Computed values

BP (space group F-43m), Ga on P's site at the P core of the 30° Shockley partial, Burgers vector 1/6⟨112⟩, line along ⟨110⟩, glide plane (111), core structure: glide set, with its core atoms paired along the line, one defect per 12.8 Å of line
functional: r2SCAN
remark: not checked against measurements; includes the potential of a charged line, which depends on the cell
core-site defect level (-1/-2) above bulk E$_v$: 0.58 eV

AlAs (aluminum arsenide) (space group F-43m), aluminum vacancy in the arsenic core of the 30° Shockley partial, Burgers vector 1/6⟨112⟩, line along ⟨110⟩, glide plane (111), core structure: glide set, with its core atoms paired along the line, one defect per 16.1 Å of line
functional: r2SCAN
remark: not checked against measurements
charge transition level ε(+3/+1) in the bulk, relative to the VBM: 0.27 eV
charge transition level ε(+1/0) in the bulk, relative to the VBM: 0.34 eV
charge transition level ε(0/-1) in the bulk, relative to the VBM: 0.56 eV
charge transition level ε(-1/-2) in the bulk, relative to the VBM: 0.85 eV
charge transition level ε(-2/-3) in the bulk, relative to the VBM: 1.19 eV

CSi (space group F-43m), Ni_Si at the Si core of the 90° Shockley partial dislocation, Burgers vector 1/6⟨112⟩, line along ⟨110⟩, glide plane (111), core structure: glide set, with the double-period reconstruction, one defect per 12.3 Å of line
functional: r2SCAN
remark: not checked against measurements
core-site defect level (+1/0) above bulk E$_v$: 0.67 eV
core-site defect level (0/-1) above bulk E$_v$: 1.43 eV
charge transition level ε(+2/+1) in the bulk, relative to the VBM: 0.03 eV
charge transition level ε(+1/0) in the bulk, relative to the VBM: 0.41 eV
charge transition level ε(0/-1) in the bulk, relative to the VBM: 0.86 eV

Si (space group Fd-3m), substitutional Au on the Si site at the core of a vacancy-type Frank partial, Burgers vector 1/3⟨111⟩, line along ⟨110⟩, fault plane (111), core structure: 5/7 ring, with every atom fourfold, one defect per 15.4 Å of line
functional: r2SCAN
remark: not checked against measurements
core-site defect level (0/-1) above bulk E$_v$: 0.24 eV
charge transition level ε(+1/0) in the bulk, relative to the VBM: 0.14 eV
charge transition level ε(0/-1) in the bulk, relative to the VBM: 0.50 eV